Simulation summary

HSE06 gives Al3Ni2 [Immm] (+1% biaxial strain in the (100) plane) (remark: doubtful: it relaxed to a cell whose proportions differ from the given one's by over 8%) a density of states within about 0.2 eV of the Fermi level of 0.293 states/eV per atom, an energy relative to the unstrained cell of 1.069 meV/atom and a mean in-plane stress, positive in tension of 1.249 GPa.

HSE06 predicts that CaScS2 [#123] (on the lattice of CaYS2) has a density of states within about 0.2 eV of the Fermi level of 0.343 states/eV per atom and a mean Fermi velocity of 6.596 10⁵ m/s.

r2SCAN predicts that SrGaN [#129] has a density of states within about 0.2 eV of the Fermi level of 0.164 states/eV per atom, a Drude plasma energy (mean over directions) of 3.415 eV, a Drude plasma energy (in the basal plane) of 3.933 eV, a Drude plasma energy (along c) of 2.011 eV, a resistivity times mean free path, ρλ (mean over directions) of 30.98 10⁻¹⁶ Ω m² and a resistivity times mean free path, ρλ (in the basal plane) of 24.88 10⁻¹⁶ Ω m².

LDA gives ZrV2 [#139] a density of states within about 0.2 eV of the Fermi level of 1.283 states/eV per atom and a mean Fermi velocity of 2.694 10⁵ m/s.

MGGAC predicts that WSi3C4 [Amm2] (-4.5% biaxial strain in the (001) plane) has a density of states within about 0.2 eV of the Fermi level of 0.167 states/eV per atom.

LDA predicts that HfSn2Te6 [#164] has a density of states within about 0.2 eV of the Fermi level of 0.379 states/eV per atom.

r2SCAN+rVV10 gives CoPdGe4 [#166] (-3% biaxial strain in the (0001) plane, other dimensions held) a density of states within about 0.2 eV of the Fermi level of 0.284 states/eV per atom, an energy relative to the unstrained cell of 25.98 meV/atom and a mean in-plane stress, positive in tension of -9.015 GPa.

HSE06 predicts that NbHfCN [#160] has a density of states within about 0.2 eV of the Fermi level of 0.265 states/eV per atom and a mean Fermi velocity of 7.931 10⁵ m/s.

r2SCAN predicts that TiNiGa [P-62m] (-0.5% biaxial strain in the (10-10) plane) has a density of states within about 0.2 eV of the Fermi level of 0.602 states/eV per atom, an energy relative to the unstrained cell of 0.518 meV/atom and a mean in-plane stress, positive in tension of -1.390 GPa.

r2SCAN predicts that ZnSnAs2 [R3m] has a density of states within about 0.2 eV of the Fermi level of 0.034 states/eV per atom and an energy relative to the I-42d structure of 41.69 meV/atom.

PBEsol gives Ti2ZrVGe2 [#115] (-1.5% biaxial strain in the (001) plane, other dimensions held) a density of states within about 0.2 eV of the Fermi level of 0.830 states/eV per atom, an energy relative to the unstrained cell of 7.301 meV/atom and a mean in-plane stress, positive in tension of -5.019 GPa.

HSE06+D3(BJ) gives TaMoS3Te [#156] (+1% biaxial strain in the (0001) plane) a density of states within about 0.2 eV of the Fermi level of 0.172 states/eV per atom, a spin polarisation near the Fermi level of -66.36 %, a largest spin moment on one atom of 0.378 μB, an energy relative to the unstrained cell of 2.614 meV/atom and a mean in-plane stress, positive in tension of 2.378 GPa.

HSE06 predicts that CuIn [P63/mmc] (+3% uniaxial strain along [1-100], other dimensions held) has a density of states within about 0.2 eV of the Fermi level of 0.384 states/eV per atom, a mean Fermi velocity of 12.02 10⁵ m/s, an energy relative to the unstrained cell of 6.148 meV/atom and a uniaxial stress, positive in tension of 2.886 GPa.

PBEsol gives RuRhGaGe [#216] a density of states within about 0.2 eV of the Fermi level of 0.262 states/eV per atom, a mean Fermi velocity of 3.892 10⁵ m/s, a shear modulus (Hill average) of 70.25 GPa, a Young's modulus (Hill average) of 190.5 GPa, an elastic constant C11 of 343.1 GPa and an elastic constant C12 of 159.5 GPa.

PBEsol+SOC gives WRuNi2 [#119] a density of states within about 0.2 eV of the Fermi level of 0.890 states/eV per atom.

LDA gives FeCd2Ag [#123] (+1% biaxial strain in the (001) plane) a density of states within about 0.2 eV of the Fermi level of 0.609 states/eV per atom, a mean Fermi velocity of 4.881 10⁵ m/s, a spin polarisation near the Fermi level of -43.23 % and a largest spin moment on one atom of 2.409 μB.

LDA gives MgLu3O [#221] (+2% biaxial strain in the (111) plane) a density of states within about 0.2 eV of the Fermi level of 0.587 states/eV per atom.

r2SCAN+SOC predicts that TaTi2SiC4 [P3m1] has a density of states within about 0.2 eV of the Fermi level of 0.328 states/eV per atom.

MS-B86bl predicts that Ta3Ni [Pm-3n] has a density of states within about 0.2 eV of the Fermi level of 0.963 states/eV per atom.

optB88-vdW predicts that HfAg2Au [#139] has a density of states within about 0.2 eV of the Fermi level of 0.532 states/eV per atom and a mean Fermi velocity of 4.681 10⁵ m/s.

r2SCAN gives TaTiSi [Fmmm] a density of states within about 0.2 eV of the Fermi level of 0.611 states/eV per atom, a Drude plasma energy (mean over directions) of 3.776 eV and a resistivity times mean free path, ρλ (mean over directions) of 13.84 10⁻¹⁶ Ω m².

PBEsol gives Ca2Au3Ga [#25] (on the lattice of Ba2Au3Ga) (remark: doubtful) a density of states within about 0.2 eV of the Fermi level of 0.525 states/eV per atom.

PBEsol predicts that ScPt2Al [#194] has a density of states within about 0.2 eV of the Fermi level of 0.604 states/eV per atom, a shear modulus (Hill average) of 50.32 GPa, a Young's modulus (Hill average) of 137.1 GPa, an elastic constant C11 of 234.7 GPa, an elastic constant C12 of 149.9 GPa and an elastic constant C13 of 119.3 GPa.

LDA predicts that Nb3CoAl3Ga2 [#189] has a density of states within about 0.2 eV of the Fermi level of 1.045 states/eV per atom and a largest spin moment on one atom of 0.000 μB.

r2SCAN gives HfNbCSn [#186] a density of states within about 0.2 eV of the Fermi level of 0.509 states/eV per atom.

PBEsol gives PdNi2AgSn2 [#65] a density of states within about 0.2 eV of the Fermi level of 0.503 states/eV per atom.

PBEsol predicts that LaPdZn2Si [#107] has a density of states within about 0.2 eV of the Fermi level of 0.412 states/eV per atom, a shear modulus (Hill average) of 40.40 GPa, a Young's modulus (Hill average) of 106.8 GPa, an elastic constant C11 of 163.0 GPa, an elastic constant C12 of 46.97 GPa and an elastic constant C13 of 83.82 GPa.

r2SCAN+D3(BJ) predicts that Zr2PdAl3 [#166] has a density of states within about 0.2 eV of the Fermi level of 0.868 states/eV per atom.

LAK predicts that Ta4WMoPt2 [#38] has a density of states within about 0.2 eV of the Fermi level of 0.586 states/eV per atom.

PBEsol+SOC gives Sr2AuAg [#123] a density of states within about 0.2 eV of the Fermi level of 0.702 states/eV per atom and a mean Fermi velocity of 4.988 10⁵ m/s.

TM gives Heusler MgNi2In a density of states within about 0.2 eV of the Fermi level of 0.600 states/eV per atom and a mean Fermi velocity of 5.639 10⁵ m/s.

r2SCAN+SOC gives In2NP [#160] a density of states within about 0.2 eV of the Fermi level of 0.074 states/eV per atom.